{"compound": "CH3CH(CH3)CH(CH3)CH3 adsorbed on Ru(10-11)", "method": "r²SCAN+rVV10//rev-vdW-DF2", "remark": "the same calculation in rev-vdW-DF2 missed its lab check on binding energies", "harmonic free energy of adsorption at 10 Pa (200 °C) [eV]": 0.18, "harmonic free energy of adsorption at 10 Pa (300 °C) [eV]": 0.42, "harmonic free energy of adsorption at 10 Pa (400 °C) [eV]": 0.66}